| formula | system | theory | remark | surface-normal component of the infrared intensity per cell [km/mol] |
|---|---|---|---|---|
| (101)-oriented alpha-cristobalite SiO2 with 4.9 Q3 Si-OH surface sites per nm² | band of the bend of OH bonded to Hf and Si (one mode per cell) at the reacting site after the step Ge-O-H* + Hf(NMe2)4 → Ge-O-Hf(NMe2)3* + HNMe2 (earlier: GeCl4 binds at O-H and loses Cl as HCl, then H2O replaces the grafted group's Cl with OH, releasing HCl (three times)), 1.6 nm² cell | r2SCAN+rVV10 | not checked against measurements; the product may have lower forms | 75 |